Simulation summary

crystal & system & theory & remark & E$_{segr}$ vs the solute in its ground-state site in bulk Rh (<0 = bound) [eV] \\
\hline
Cu diffusion along the fcc-Rh (001) Σ5 twist grain boundary & - & PBEsol & the same calculation in r2SCAN missed its lab check; may depend on the cell's width & -0.24 \\
Ti diffusion along the coincidence interface of Rh(111) with N-terminated TiN(111) & matched at 16:13 surface cells, rotated by 13.9°, TiN strained by -0.4% and -0.4% & r²SCAN & this method missed its lab check; an idealized interface & -1.24 \\